Compound  Case  Method  Remark  Result
gas-phase dissociation GeCpCl3⁺ → GeCl3⁺ + Cp  -  ωB97M-V//ωB97X-D3(BJ)  not checked against measurements  E_diss at 0 K 2.50 eV
amorphous CoAl  melt-quenched, begun with parallel moments  r²SCAN on PBEsol geometries  this functional tends to overestimate metals' moments; a learned potential made the glass  mean size of an atom's magnetic moment 0.51 μB; largest size of an atom's magnetic moment 1.62 μB
a-InGaZnO4 (cooling rate 270 K/ps)  In atom (bonded to 5 O at 2.03 to 2.24 Å), defect-free, quenched sample 8  HSE06 on r²SCAN geometries  such values missed their lab check, which had only other elements; a learned potential made the glass  C_Q (e²qQ/h) of ¹¹⁵In -326 MHz
dissociation of adsorbed CHCHCHCCH into adsorbed CHCCHCHC and H on Cu(111)  -  RPBE//rev-vdW-DF2  not checked against measurements  ΔEr (each adsorbed species calculated separately) 0.52 eV